CaFeNiAs2, (100) film, about 8 Å thick, with Bi for the outermost As by PBEsol+DMFT => maximum long-time d-shell magnetic moment in the paramagnetic phase 2.143 Bohr magnetons, largest instantaneous d-shell magnetic moment 2.435 Bohr magnetons
Al4ZnNi2Hf [I4/mmm], tantalum dopant on a hafnium site (Ta_{Hf}), 1/4 substitution by HSE06 hybrid DFT => energy of substitution 0.33 eV
SnPbO3(11-20) slab [R-3c], 11.6 Å thick by HISS => ionization potential (IP) 6.72 eV
Ni5PdCo [I4mm] by DFT (PBEsol) => electronic DOS in a window of about ±0.4 eV centered on the Fermi energy 1.397 states/eV per atom, spin polarization ratio near the Fermi energy -63.12 %, maximum site-projected spin moment 1.739 Bohr magnetons
In4N3P [Pm], arsenic dopant on a nitrogen site (As_{N}) (site 2 of 3), 1/12 substitution by r²SCAN+D3(BJ)-ATM => calculated HOMO-LUMO gap 0.000 eV
ZnCaP(110) slab [C2/m], 3.7 Å thick by BEEF-vdW (remark: doubtful: it includes the strain energy of another functional's geometry) => surface energy 0.82 J m-2
HfNbPd [P4/nmm] by HSE06 hybrid DFT => calculated bandgap energy 0.00 eV
Sc2InAlN4 [P4/mmm] by HSE06 hybrid DFT => lattice constant a 3.147 Å, cell length c 8.879 Å, D_calc 5.433 g/cm^3, mean NN distance 2.101 Å, minimum interatomic distance 2.025 Å
Ni2IrSb6 [P-31m] by DFT (PBEsol) => calculated bandgap energy 0.00 eV
Zn4CdO5(100) slab [I-4], 7.3 Å thick by HSE06 hybrid DFT => surface energy 1.46 J m-2
AlIrLa [Pnma], neutral iridium vacancy defect (Vac_{Ir}), supercell size: 24 atoms, reference: pure elements by rMS-RPBEl (remark: doubtful: it includes the strain energy of another functional's geometry) => ΔEf 1.95 eV
Zn3HgS4 [Pmn21], copper dopant on a zinc site (Cu_{Zn}) (site 1 of 2), 1/12 substitution by r2SCAN meta-GGA => net spin magnetisation per cell 0.948 Bohr magnetons, maximum site-projected spin moment 0.364 Bohr magnetons
Hf2Mo3Cr [R-3m] by HSE06 hybrid DFT => electronic DOS in a window of about ±0.4 eV centered on the Fermi energy 0.444 states/eV per atom
Mn2SSe2 [R-3m], two-dimensional crystal, 2-layer slab by r²SCAN+rVV10 => cleavage energy 0.37 J m-2
FeMn5Ge3 [P63/mcm], neutral iron vacancy defect (Vac_{Fe}), calculated in a cell of 36 atoms by DFT-LDA => electronic DOS in a window of about ±0.4 eV centered on the Fermi energy 0.805 states/eV per atom, spin polarization ratio near the Fermi energy -27.84 %, net spin magnetisation per cell 65.3 Bohr magnetons, maximum site-projected spin moment 3.277 Bohr magnetons
Sr2ZnS3 [Pnma], Bi substituting for Zn, 1 in 8 by r²SCAN+SOC => calculated maximum bandgap in the neighbourhood of the Fermi energy 1.375 eV, calculated HOMO-LUMO gap 0.000 eV